Computed values

OsNiBa2O6 [P-3m1] was studied in r2SCAN+U, where its Im ε_inter at ħω = 3 eV equals 6.3 and its Im ε_inter at ħω = 5 eV equals 1.4. RhCoZr2Sb2 [Pm] was studied in r2SCAN, where its CB effective mass m_e* at 4° from the a* direction equals 1.3 mₑ, its m_e* along b equals 1.8 mₑ and its m_e* (4° from [001]) equals 4.4 mₑ.